crystal  symmetry  case  functional  result
(11-20)-oriented rhombohedral Co2Cu3Al2 surface  R3m  5.2 Å slab  DFT-PBEsol  near-Fermi-level density of states (DOS, window half-width ≈ 0.2 eV) 0.842 states/eV per atom; largest atomic spin magnetic moment 1.841 μB
orthorhombic CaNiIn2  Cmcm  -  DFT-PBEsol  near-Fermi-level density of states (DOS, window half-width ≈ 0.2 eV) 0.456 states/eV per atom
(100)-oriented tetragonal SrCuGa2Al surface  I-4m2  8.4 Å slab  DFT-HSE06  near-Fermi-level density of states (DOS, window half-width ≈ 0.2 eV) 0.406 states/eV per atom
(110)-oriented cubic MgZrPd2 surface  Fm-3m  4.6 Å slab  DFT-PBEsol  near-Fermi-level density of states (DOS, window half-width ≈ 0.2 eV) 0.905 states/eV per atom
Nb8Mo  -  (110) film, about 14 Å thick, with Ti for the outermost Nb  DFT-PBEsol  near-Fermi-level density of states (DOS, window half-width ≈ 0.2 eV) 1.457 states/eV per atom; spin polarisation in the vicinity of the Fermi level 8.70 %; largest atomic spin magnetic moment 0.669 μB
(010)-oriented monoclinic LaRuSi2 surface  P2_1/m  6.1 Å slab  DFT-HSE06  near-Fermi-level density of states (DOS, window half-width ≈ 0.2 eV) 0.299 states/eV per atom
TiPd2Sn  -  (110) film, ≈9 Å thick, Pd → Pt substitution at the outermost Pd sites  rev-vdW-DF2  near-Fermi-level density of states (DOS, window half-width ≈ 0.2 eV) 0.776 states/eV per atom
ScPt  -  (110) film, about 14 Å thick, with Ir for the outermost Pt  DFT-r2SCAN  near-Fermi-level density of states (DOS, window half-width ≈ 0.2 eV) 0.555 states/eV per atom
(100)-oriented orthorhombic trimanganese silicide surface  Pmmn  4.1 Å slab  DFT-HSE06  near-Fermi-level density of states (DOS, window half-width ≈ 0.2 eV) 0.403 states/eV per atom; spin polarisation in the vicinity of the Fermi level -15.61 %; largest atomic spin magnetic moment 3.752 μB
trigonal CaZn2Bi2  P-3m1  -  DFT-PBEsol  near-Fermi-level density of states (DOS, window half-width ≈ 0.2 eV) 0.075 states/eV per atom; elastic stiffness coefficient c11 69.46 GPa; elastic stiffness coefficient c12 36.05 GPa; elastic stiffness coefficient c13 26.96 GPa; elastic stiffness coefficient c33 64.01 GPa; elastic stiffness coefficient c44 -12.50 GPa
TaWS3Se  Pm  sheet, 2 layers  DFT (LDA)  near-Fermi-level density of states (DOS, window half-width ≈ 0.2 eV) 0.405 states/eV per atom
(10-10)-oriented trigonal TaMoAs2 surface  P-3m1  11.5 Å slab  DFT-r2SCAN  near-Fermi-level density of states (DOS, window half-width ≈ 0.2 eV) 0.512 states/eV per atom